Simulation summary

When an extra W atom in OSG (SiCOH) in which one quarter of the bridges are CH2 (charge state q = +2, electron chemical potential at midgap, average over the cells' most stable sites) is calculated with r2SCAN+rVV10 on r2SCAN geometries (remark: not checked against measurements; the glass is a bond-switching model), the incorporation energy with respect to bulk W is 7.58 eV and the insertion energy relative to an isolated W atom is -0.77 eV.
When a Hf(Pt) center in platinum dialuminide (PtAl2) in #225 (element-rich limits at μi = μi(pure element) or where a vacancy formation energy reaches zero, other compounds neglected) is calculated with r2SCAN (remark: not checked against measurements), the Hf impurity formation energy in the Pt-rich limit, referenced to bulk Hf is 4.89 eV and the Hf impurity formation energy in the Al-rich limit, referenced to bulk Hf is 1.99 eV.
When Zn on B's site in TaB2 in P6/mmm is calculated with optB86b-vdW on r2SCAN geometries (remark: not checked against measurements), the defect formation energy of dissolved Zn, chemical potentials fixed by bulk Zn and bulk B is 2.74 eV.
When a Ni(Si) center in niobium disilicide (NbSi2) in #180 (element-rich limits at μi = μi(pure element) or where a vacancy formation energy reaches zero, other compounds neglected) is calculated with optB86b-vdW on r2SCAN geometries (remark: not checked against measurements), the Ni impurity formation energy in the Nb-rich limit, referenced to bulk Ni is 0.07 eV and the Ni impurity formation energy in the Si-rich limit, referenced to bulk Ni is 0.87 eV.